DFT results

Within r2SCAN+rVV10, initially bare (110)-oriented rutile SnO$_{2}$ after replacement of 2.3 × 10¹⁴ O atoms/cm² with 2 F per atom removed (1.29 nm² cell) (remark: from a provisional projection; sensitive to the slab's thickness) is found to have a mean ICOHP of the intact Sn–O back bonds before modification, for surface Sn bonded to 1 F of the added atoms of -4.54 eV and a mean ICOHP of the intact Sn–O back bonds after modification, for surface Sn bonded to 1 added F of -4.66 eV.